Simulation summary

formula; case; theory; remark; incorporation energy, with negative values meaning that incorporation is favored [eV]
clean Ge(001)-2×1; reaction Bi (adatom) + Ge (top layer) → Bi (top layer) + Ge (adatom) (incorporation of an adatom), 2.56 nm² cell; RPBE//r2SCAN+rVV10; not checked against measurements; -0.25